First-principles data

At the r2SCAN level, Be2CuRu in P4/mmm shows a root-mean-square Fermi velocity of 6.79 10⁵ m/s, a plasma frequency along a of 6.35 eV, a plasma frequency along b of 6.35 eV and a plasma frequency along c of 4.84 eV.
According to r2SCAN, Cu4La in I-4m2 has a root-mean-square Fermi velocity of 2.29 10⁵ m/s, a plasma frequency along a of 1.82 eV, a plasma frequency along b of 1.82 eV and a plasma frequency along c of 1.88 eV.
According to r2SCAN, Al7Co2Fe2 in C2/m has a root-mean-square Fermi velocity of 5.53 10⁵ m/s, a plasma frequency along a of 3.48 eV, a plasma frequency along b of 3.25 eV and a plasma frequency along c of 3.56 eV.
At the r2SCAN level, Gd2MgIr2 in P4/mbm shows a root-mean-square Fermi velocity of 3.11 10⁵ m/s, a plasma frequency along a of 2.43 eV, a plasma frequency along b of 2.43 eV and a plasma frequency along c of 2.14 eV.
According to r2SCAN, AlFe2Mn in I4/mmm has a root-mean-square Fermi velocity of 1.91 10⁵ m/s, a plasma frequency along a of 2.62 eV, a plasma frequency along b of 2.62 eV and a plasma frequency along c of 1.63 eV.
At the r2SCAN level, L10 AlMn shows a root-mean-square Fermi velocity of 5.04 10⁵ m/s, a plasma frequency along a of 3.30 eV, a plasma frequency along b of 3.30 eV and a plasma frequency along c of 5.44 eV.
At the r2SCAN level, Al4MgNi in Pmma shows a root-mean-square Fermi velocity of 7.61 10⁵ m/s, a plasma frequency along a of 4.38 eV, a plasma frequency along b of 5.60 eV and a plasma frequency along c of 5.11 eV.
According to r2SCAN, Al9CoNiRb in P-6m2 has a root-mean-square Fermi velocity of 8.30 10⁵ m/s, a plasma frequency along a of 2.58 eV, a plasma frequency along b of 2.58 eV and a plasma frequency along c of 4.45 eV.